DFT (r2SCAN) predicts that Cd3SSe2 [Imm2] has a lowest optical phonon at the zone centre (negative if imaginary) of 42.22 cm⁻¹, a mean lattice thermal conductivity at 300 K of 8.502 W/(m K) and a mean lattice thermal conductivity at 300 K with a single isotope of each element of 8.778 W/(m K).
MACE-MPA-0 (machine-learned potential) predicts that YGeNO₂ [Imma, orthorhombic] has a lowest optical phonon at the zone centre (negative if imaginary) of -62.58 cm⁻¹.